Simulation summary

Compound & System & Theory & Remark & Result \\
\hline
orthorhombic Pca2₁ ZrO$_2$ & (001) film at +3% biaxial strain, single domain, axis 1 the long one and 3 along the polarization as counted from fluorite & PBEsol & not checked against measurements & d$_{33}$,eff of a clamped film along the film normal -7.90 pm/V \\
Al- and W-codoped o-Hf$_{0.5}$Zr$_{0.5}$O$_2$ (Pca2₁), Al at 6.25% and W at 3.12% of the cation sublattice & stress-free, one quasi-random Zr15Hf14Al2WO64 cell, single domain, axis 1 the long one and 3 along the polarization as counted from fluorite & r2SCAN & not checked against measurements & d$_{33,f}$ with in-plane substrate clamping, along c -5.50 pm/V \\
polar Pca2₁ ZrO$_2$ containing Y on 12.5% of cation sites together with compensating O-site vacancies on 3.12% of O sites & (111) film at +2% biaxial strain, one quasi-random Zr28Y4O62 cell, single domain, axis 1 the long one and 3 along the polarization as counted from fluorite & PBEsol & not checked against measurements; the polar phase is strongly distorted; a more distorted form of the stress-free polar phase is lower; functionals disagree widely & d$_{33}$,eff of a clamped film along the film normal 6.80 pm/V \\
cerium-doped Hf$_{0.5}$Zr$_{0.5}$O$_2$ in the polar Pca2_1 phase, Ce on 12.5% of cation sites & (111) film at 0% biaxial strain, one quasi-random Hf14Zr14Ce4O64 cell, single domain, axis 1 the long one and 3 along the polarization as counted from fluorite & r2SCAN+rVV10 & not checked against measurements & d$_{33}$,eff of a clamped film along the film normal -2.51 pm/V \\
wz-AlN with a cation-site La concentration of 33.3% & (0001) film at -2% biaxial strain, one quasi-random Al32La16N48 cell, single domain & r2SCAN & the same calculation in r2SCAN+rVV10 missed its lab check & d$_{33}$,eff of a clamped film along the film normal 2.79 pm/V \\
polar Pca2₁ HfO$_2$ containing Mg on 3.12% of cation sites together with compensating O-site vacancies on 1.56% of O sites & (111) film at +2% biaxial strain, one quasi-random Hf31MgO63 cell, single domain, axis 1 the long one and 3 along the polarization as counted from fluorite & LDA & not checked against measurements & d$_{33}$,eff of a clamped film along the film normal 0.95 pm/V \\
wz-GaN with a cation-site Gd concentration of 16.7% & (0001) film at -3% biaxial strain, one quasi-random Ga40Gd8N48 cell, single domain & r2SCAN & the same calculation in r2SCAN+rVV10 missed its lab check & d$_{33}$,eff of a clamped film along the film normal 1.45 pm/V \\
wz-Al$_{0.75}$Sc$_{0.25}$N with Zr and compensating vacancies on 6.25% and 2.08% of the cation lattice sites, respectively & (0001) film at 0% biaxial strain, one quasi-random Al32Sc12Zr3N48 cell, single domain & PBEsol & the same calculation in r2SCAN+rVV10 missed its lab check & d$_{33}$,eff of a clamped film along the film normal 15.08 pm/V \\
wz-Al$_{0.67}$Sc$_{0.33}$N with a cation-site Ga concentration of 8.33% & (0001) film at 0% biaxial strain, one quasi-random Al28Sc16Ga4N48 cell, single domain & r2SCAN & the same calculation in r2SCAN+rVV10 missed its lab check & d$_{33}$,eff of a clamped film along the film normal 10.93 pm/V \\
wz-AlN with a cation-site Sc concentration of 16.7% & (0001) film at +2% biaxial strain, one quasi-random Al40Sc8N48 cell, single domain & r2SCAN & not checked against measurements & d$_{33}$,eff of a clamped film along the film normal 10.60 pm/V \\
polar Pca2₁ Hf$_{0.5}$Zr$_{0.5}$O$_2$ containing Gd on 12.5% of cation sites together with compensating O-site vacancies on 3.12% of O sites & (001) film at 0% biaxial strain, one quasi-random Hf14Zr14Gd4O62 cell, single domain, axis 1 the long one and 3 along the polarization as counted from fluorite & PBEsol & not checked against measurements & d$_{33}$,eff of a clamped film along the film normal -1.92 pm/V \\
polar Pca2₁ Hf$_{0.5}$Zr$_{0.5}$O$_2$ containing Mg on 3.12% of cation sites together with compensating O-site vacancies on 1.56% of O sites & (111) film at +2% biaxial strain, one quasi-random Zr16Hf15MgO63 cell, single domain, axis 1 the long one and 3 along the polarization as counted from fluorite & r2SCAN+rVV10 & not checked against measurements & d$_{33}$,eff of a clamped film along the film normal 0.47 pm/V \\